DFT results

copper (I4/mmm)
functional: DFT-r2SCAN
density of states within about 0.2 eV of the Fermi level: 0.296 states/eV per atom
mean Fermi velocity: 11.36 10⁵ m/s

D03 trimanganese silicide
functional: LDA (VWN)
density of states within about 0.2 eV of the Fermi level: 1.146 states/eV per atom
mean Fermi velocity: 1.691 10⁵ m/s
spin polarisation near the Fermi level: 59.21 %
largest spin moment on one atom: 1.926 μB
measured: ordered moment 0.19 μB (DO3, for Mn, A,C site)